Calculated properties

hybrid DFT (HSE06) run on HfSiW in Pnma, neutral v_Hf, 24-atom cell, from the pure elements (remark: doubtful: it includes the strain energy of another functional's geometry) finished: formation energy E_f = 4.16 eV
MS-PBEl run on CaP₄Y₂Zr in P2/m, neutral Zr_Ca, 32-atom cell, from the pure elements (remark: doubtful: it includes the strain energy of another functional's geometry) finished: formation energy E_f = -1.13 eV
PET-OMat-S (machine-learned potential) run on Al₅Ni₄Ru in P4/m, neutral v_Al (14-fold site), 30-atom cell, from the pure elements finished: formation energy E_f = 2.74 eV
hybrid DFT (HSE06) run on GePt₄Si₃Ti₄ in I-42m, neutral Pt_Ti (site 2 of 2), 24-atom cell, from the pure elements finished: formation energy E_f = 4.54 eV
SevenNet-l3i5 (machine-learned potential) run on BiMg₂O₄ in I4₁/amd, neutral Cᵢ, 28-atom cell, from the pure elements finished: formation energy E_f = -0.19 eV
r2SCAN+D3(BJ) run on Cd₃S₅Zn₂ in Imm2, neutral v_Cd (site 1 of 2), 30-atom cell, from the pure elements finished: formation energy E_f = 4.46 eV
DFT (r2SCAN) run on TaAu5 in P4/mmm, neutral Ta vacancy, 24-atom cell, Au-rich finished: formation energy E_f = 1.11 eV
optB88-vdW run on TiSn3S6Se2 in P-3m1, neutral Se vacancy, 36-atom cell, from the pure elements (remark: doubtful: it includes the strain energy of another functional's geometry) finished: formation energy E_f = 0.85 eV
r2SCAN+D3(BJ)-ATM run on CdSeTe₅Zn₅ in P3m1, neutral Fᵢ, 36-atom cell, from the pure elements finished: formation energy E_f = -2.07 eV
DFT (LDA) run on Ag₄MgY₃ in P4/mmm, neutral v_Ag, 32-atom cell, from the pure elements (remark: doubtful: it includes the strain energy of another functional's geometry) finished: formation energy E_f = 1.45 eV
PET-OMat-S (machine-learned potential) run on AsKS₃ in P2₁, neutral S_As, 30-atom cell, from the pure elements finished: formation energy E_f = 1.08 eV
optB88-vdW run on Pb₈S₄Se₃Te in P-1, neutral Te_Pb (site 1 of 4), 32-atom cell, from the pure elements (remark: doubtful: it includes the strain energy of another functional's geometry) finished: formation energy E_f = 2.15 eV
DFT (r2SCAN) run on Co5Ni2Al7 in P-1, neutral Ni vacancy, 28-atom cell, from the pure elements (remark: doubtful) finished: formation energy E_f = 1.41 eV
SevenNet-l3i5 (machine-learned potential) run on CoIrZr₂ in R-3m, neutral v_Zr, 32-atom cell, from the pure elements finished: formation energy E_f = 2.04 eV
AM05 run on AgAu₂Zn in P4/mmm, neutral Nᵢ, 32-atom cell, from the pure elements (remark: doubtful: it includes the strain energy of another functional's geometry) finished: formation energy E_f = 2.37 eV
DFT (r2SCAN) run on Cu₄Ni in I4/mmm, neutral Cu_Ni, 25-atom cell, Ni-rich (remark: doubtful: the cells may be in different spin or electronic states, so their differences needn't come from the stated change) finished: formation energy E_f = -0.18 eV
DFT (r2SCAN) run on InSSc₃ in Pm-3m, neutral v_Sc, 40-atom cell, from the pure elements (remark: doubtful) finished: formation energy E_f = 0.93 eV
hybrid DFT (HSE06) run on Ga₄InP₄Sb in Imm2, neutral Ga_P (next to 4 Ga), 30-atom cell, from the pure elements (remark: doubtful: it includes the strain energy of another functional's geometry) finished: formation energy E_f = 2.63 eV
DFT (PBEsol) run on Al₁₂Ru in Im-3, neutral v_Al, 26-atom cell, Al-rich finished: formation energy E_f = 0.99 eV
PET-OMat-S (machine-learned potential) run on Ca₃Ge₃Pt₂ in P2₁/m, neutral Cᵢ, 32-atom cell, from the pure elements finished: formation energy E_f = 2.40 eV
r2SCAN+D3(BJ)-ATM run on Al₄CdP₄Se in R3m, neutral Alᵢ, 40-atom cell, from the pure elements (remark: doubtful: it includes the strain energy of another functional's geometry) finished: formation energy E_f = 3.64 eV
DFT (r2SCAN) run on FeMnNi₁₂Pt₂ in P4/mmm, neutral Hᵢ, 32-atom cell, from the pure elements (remark: doubtful: it includes the strain energy of another functional's geometry) finished: formation energy E_f = 0.22 eV
r2SCAN+rVV10 run on H₆K₂NiPd in P-3m1, neutral Niᵢ, 30-atom cell, from the pure elements finished: formation energy E_f = 1.31 eV
PET-OMat-S (machine-learned potential) run on Mg2ZrTiN4 in P2/m, neutral N vacancy (next to 3 Mg, 1 Ti and 2 Zr), 48-atom cell, from the pure elements finished: formation energy E_f = 2.90 eV